GdRh4B4 [P42/nmc, No. 137]; DFT (r2SCAN); crystallographic density D_x 9.66 g/cm³; formation energy ΔE_cp relative to the most competing phases 26 meV/atom; atomisation energy per atom 6.23 eV per atom; D(E_F) 0.47 per eV per atom
Rb2HfS3 [Cmc21, No. 36]; DFT (PBE); ΔH_f -1.42 eV per atom